Calculated properties

rhombohedral CaHfN2 (space group R-3m) was studied in PBE, where its magnetization M equals 0.00 μ_B/atom.
tetragonal MgSbSm (space group I4/mmm) was studied in r²SCAN, where its crystallographic density Dx equals 6.33 g cm⁻³, its E_compound − E_competing phases equals 46 meV atom⁻¹ and its DOS at EF equals 0.34 per eV per atom.
rhombohedral Fe4Ni (space group R-3m) was studied in r²SCAN, where its atomic volume equals 11.7 Å3/atom.
orthorhombic F7LiNiV (space group C2221) was studied in r2SCAN+U, where its theoretical lowest direct bandgap equals 1.54 eV.
tetragonal C2Li5Nd3 (space group P4/mmm) was studied in r2SCAN+rVV10, where its E_compound − E_competing phases equals 36 meV atom⁻¹ and its DOS at EF equals 0.62 per eV per atom.
orthorhombic HfO7Ta2 (space group Ima2) was studied in PBE, where its crystallographic density Dx equals 8.61 g cm⁻³, its E_compound − E_competing phases equals 36 meV atom⁻¹ and its cohesive energy Ec equals 7.44 eV per atom.
tetragonal Hg4MgTe5 (space group I-4m2) was studied in HSE06, where its magnetization M equals 0.00 μ_B/atom.
Within r²SCAN, hexagonal B3Re3W4 (space group P63mc) (NSP calculation) is found to have a theoretical E_gap of 0.00 eV.
Within LDA, Co2O2(SO4)·2H2O (space group I-4) (compare: mixture) is found to have a LDA equilibrium volume of 8.57 Å3/atom and an E_f (LDA) of -1.397 eV per atom.
Within r²SCAN, CrVS3 (space group P6322) is found to have a theoretical E_gap of 0.00 eV.
Within r2SCANh, RbAgO2 (space group Cmcm) is found to have a theoretical E_gap of 2.39 eV.
cubic CdPtSm4 (space group F-43m) was studied in r²SCAN (remark: 4f levels left out), where its theoretical E_gap equals 0.00 eV.
Within PBE, hexagonal Ba2Si (dibarium silicide) (space group P63/mmc) is found to have a magnetization M of 0.00 μ_B/atom.
tetragonal CdLuPt2 (space group I4/mmm) was studied in r²SCAN, where its atomic volume equals 18.0 Å3/atom.
Within r²SCAN, rhombohedral AlCrO3 (space group R-3) is found to have a modulus of rigidity of 140 GPa and a Young's modulus of 353 GPa.
cubic Au4Ca3Cd (space group Im-3m) was studied in r²SCAN, where its atomic volume equals 22.4 Å3/atom.